Within HSE06 hybrid DFT, a C vacancy near the interface of nitrided SiO2 on the polar faces of 4H-SiC (0.8 Å into the 4H-SiC from interface 2, the C face, (000-1), of 4H-SiC against nitrided SiO2, at a site bonded to 1 O + 3 Si) (remark: one site in one model; a metastable level; the defect moves or rebonds away from this site; this method missed its lab check; includes rebonding) is found to have a vertical transition level for charge +2 to +1 above the VBM of 4H-SiC of 2.80 eV, a reorganisation energy released in charge state +1 after vertical charge transition from +2 of 1.83 eV, a vertical transition level for charge +1 to +2 above the VBM of 4H-SiC of -0.13 eV, a reorganisation energy released in charge state +2 after vertical charge transition from +1 of 1.10 eV and a configuration-coordinate difference ΔQ between the +2 and +1 charge states of 8.8 amu^½ Å.
Within HSE06 hybrid DFT, a complex of a carbon interstitial and an oxygen interstitial in 4H-SiC (spin-polarized, total moment 1 μB at charge state +1 and 0 μB at charge state 0) (remark: other motions may carry the capture; such barriers missed their lab check, and real ones can be far lower) is found to have an electron capture barrier from Marcus theory (initial charge state +1) of 0.05 eV.
A C atom (bonded to 2 H, C and Al, and to Hf of the surface) of intact adsorbed AlEt3 on clean m-HfO2(001) (surface coverage 0.95 nm⁻²) was studied in r2SCAN+rVV10 (remark: the surface is metastable, as it has a lower form; at best metastable, as a reacted form is lower), where its minimum bond distance r_min(C–H) equals 1.10 Å, its longest C–H bond length equals 1.11 Å, its interatomic distance between bonded C atoms equals 1.54 Å, its length of the C–Al bond equals 2.11 Å, its C–Hf bond length to the surface equals 2.48 Å and its perpendicular height above the outermost heavy atom of the adsorbate-free substrate equals 1.5 Å.
Within HSE06 hybrid DFT, fluorine substituting for oxygen in amorphous indium zinc oxide with In:Zn = 1:3 (mean across sites, EF at CBM, reservoirs ½F2 and ½O2) (remark: a learned potential made the glass; not checked against measurements; some sites trap no further electrons) is found to have a defect formation energy, q = +1 of -1.22 eV.
Within binary-encounter-Bethe (BEB) theory on Hartree-Fock orbitals with an ωB97M-V threshold, gaseous BMe2(NC4H8) (name: dimethyl(pyrrolidino)borane) (remark: this method missed its lab check) is found to have a maximum total electron ionization cross section σ_max of 19.6 Å².
Mercury replacing titanium in antiferrodistortive SrTiO3 (spin-polarized, total moment 1 μB at charge state -1 and 0 μB at charge state -2) was studied in DD-r2SCAN (remark: one charge is never the lowest (negative U); the carrier changes its orbital on the way; depends on the cell's size; may include a distortion of the host itself; such barriers missed their lab check, and real ones can be far lower), where its classical barrier for electron capture at charge state -1 (configuration-coordinate diagram) equals 0.52 eV, its electron capture barrier from Marcus theory (initial charge state -1) equals 0.54 eV and its Marcus barrier height for hole trapping at the defect with charge -2 equals 0.01 eV.
Mo/Si-terminated tetragonal MoSi2(110) with one Si atom 4.5 Å below the surface replaced by Rh was studied in rev-vdW-DF2, where its Δz of Rh from the topmost clean-surface atoms (positive outward) equals -4.52 Å, its off-site relaxation distance of rhodium equals 0.14 Å, its nearest Rh–Si separation equals 2.49 Å, its nearest Rh–Mo separation equals 2.62 Å, its q_Bader(Rh) equals -0.73 e and its maximum host-atom displacement equals 0.13 Å.
Cu_Ir substitutional defect at the coincidence-site interface of IrAl(110) and Ta-terminated WC-structured TaN(0001) (interfacial solute density of one atom per 1.14 nm², 9:16 surface cells in coincidence at 5.9°, TaN side strained by -0.4% and -4.2%) was studied in DFT (PBEsol) (remark: not checked against measurements; an idealized interface, with no sites tried inside the TaN), where its solute segregation energy to the energetically preferred site from a substitutional site in bulk IrAl (negative if bound) equals 0.07 eV.
Within HSE06 on r2SCAN+rVV10 geometries, polar orthorhombic (Pca21) Hf0.5Zr0.5O2 with Sr on 3.12% of the cation sites and compensating vacancies on 1.56% of the O sites ((001) film at 0% biaxial strain, one quasi-random Zr16Hf15SrO63 cell, lowest unconstrained path found for polarization reversal in 32 formula units) (remark: not checked against measurements) is found to have a ferroelectric switching barrier of 37.1 meV per formula unit.
Within r2SCAN meta-GGA, wurtzite Zn0.67Mg0.33O with 8.33% of the anions replaced by S (single-domain, fully relaxed Zn32Mg16O44S4 supercell, one special quasi-random structure) (remark: not checked against measurements) is found to have a piezoelectric coefficient e33 of 1.31 C m⁻², a piezoelectric coefficient e31 of -0.58 C m⁻², a piezoelectric coefficient e15 of -0.44 C m⁻² and an e31,eff of a substrate-clamped thin film of -1.24 C m⁻².
the reaction Ru(dmbd)(CO)3* → Ru(CH3C(CH2)C(CH2)CH2)(CO)3* + H* on Al-terminated RuAl(100) precovered with 4.3 C2H5 per nm² (1.61 nm² cell, dmbd: 2,3-dimethylbutadiene) was studied in harmonic transition-state theory on r2SCAN+rVV10//rev-vdW-DF2 (remark: the same calculation in rev-vdW-DF2 missed its lab check on clean surfaces' barriers; may be too fast, as any rise to the separated fragments isn't counted), where its log10 kf(200 °C) in s⁻¹ equals -7.3, its log10 kf(300 °C) in s⁻¹ equals -4.2, its log10 kf(400 °C) in s⁻¹ equals -2.0 and its log10 of the probability of reaction per impinging gas molecule at 300 °C, provided the layer does not block it equals -17.0.
Within HSE06 hybrid DFT, B on Ga's site next to Sc on Ga's site in wurtzite GaN in P63mc (in its lowest form at each charge) (remark: not checked against measurements) is found to have a ΔEf (q = +1, EF = E_VBM) at a hydrostatic volume change ΔV/V0 = -1.5% of -15 meV, a ΔEf (q = +1, EF = E_VBM) at a hydrostatic volume change ΔV/V0 = +1.5% of 9 meV, a formation energy at -2% (001) biaxial strain relative to the unstrained crystal, charge state +1, Fermi level at the valence band maximum of 104 meV, a formation energy at +2% (001) biaxial strain relative to the unstrained crystal, charge state +1, Fermi level at the valence band maximum of -59 meV, a ΔE_form (-1% strain, uniaxial stress ∥ [100], q = +1, EF at VBM, most stable orientation) of -14 meV and a ΔE_form (+1% strain, uniaxial stress ∥ [100], q = +1, EF at VBM, most stable orientation) of -33 meV.
An O atom (bonded to 3 Ga; 2.65 Å from the defect) at interstitial H (charge -1; as H on metal; nearest metals Ga at 1.6 Å, Ga at 2.0 Å, Ga at 2.5 Å, Ga at 3.1 Å and Zn at 3.4 Å) in amorphous Ga-Zn oxide (Ga:Zn = 2:1) was studied in r2SCAN meta-GGA (remark: such values missed their lab check; a learned potential made the glass; usually not the lowest form at this charge), where its NQCC C_Q for ¹⁷O equals 5.73 MHz and its electric field gradient asymmetry parameter equals 0.26.
an As dangling bond (backed by two Ga and one In) with added OH near the interface of Al2O3 on In0.5Ga0.5As(110) (d = 0.6 Å into In0.5Ga0.5As, measured from interface 1 (Al2O3 on the upper (110) face of In0.5Ga0.5As)) was studied in TASK (remark: one site in one model; shallow levels aren't counted; a lower structure may be missing; the passivant doesn't stay bonded at the defect; the defect moves or rebonds away from this site; its depth differs with its charge), where its stable charge state q for EF anywhere in the In0.5Ga0.5As band gap equals -2 e.
Within RPBE ΔSCF on r2SCAN+rVV10 geometries, an F atom (bonded to 3 Pd of the surface) of reacted NF3 (split into F2N (on Pd) and F (on Pd)) on adsorbate-free Pd (111) facet (surface coverage 0.95 nm⁻²) (remark: not checked against measurements; other products may be lower) is found to have a F 1s binding energy shift relative to F bonded to N in gas-phase NF3 (work function of the adsorbate-free surface added) of -7.46 eV.
An O atom (bonded to 3 In and 1 Ga; 3.21 Å from the defect) at interstitial H (charge -1; as H on metal; nearest metals In at 1.8 Å, In at 1.8 Å, Ga at 3.0 Å, Ga at 3.1 Å and In at 3.3 Å) in amorphous indium gallium oxide with an atomic In:Ga ratio of 2:1 was studied in r2SCAN meta-GGA (remark: such values missed their lab check; a learned potential made the glass; usually not the lowest form at this charge; the sign means little, as η is near 1), where its NQCC C_Q for ¹⁷O equals 2.57 MHz and its electric field gradient asymmetry parameter equals 0.91.